Au2Cu3 (space group C2/m), (001) surface, film thickness 11.1 Å by DFT (PBEsol) => E_vac − EF 4.78 eV
TeSe (space group P3221), Sb(Se) center, doped at 1 in 12, biaxially strained by +1.6% in the (0001) plane by DFT-LDA => calculated gap between the highest occupied and lowest unoccupied levels 0.000 eV
B1 HfN by DFT (PBEsol) => Poisson's ratio νH in the Hill approximation 0.255, polycrystalline longitudinal elastic wave velocity vl 6.060 km/s, aggregate shear-wave velocity VS 3.478 km/s, Debye temperature derived from elastic moduli 510.3 K [experiment: Poisson's ratio = 0.25 (cubic), Debye temperature = 291 K (NaCl type, 298 K, diffraction, X-ray Debye-Waller factors)]
CaMgSi (space group Pnma), (001) surface, film thickness 16.5 Å by DFT (PBEsol) => electron affinity (EA) 2.53 eV
Lu4Pt2CoNiSb4 (space group R3m) by MACE-MPA-0 (machine-learned potential) => compression modulus 108 GPa
Li4NH (space group I41/a), (001) surface, film thickness 9.8 Å by r2SCAN meta-GGA => film thickness measured between the outermost atomic centers 9.081 Å, minimum interatomic distance 1.854 Å
ZrTiO4 (space group I-4m2), (100) surface, film thickness 5.9 Å by DFT (PBE) => electron affinity (EA) 4.01 eV
CoPtAuCu (space group Pmm2) by SevenNet-0 (machine-learned potential) => cell volume per atom 14.4 Å3/atom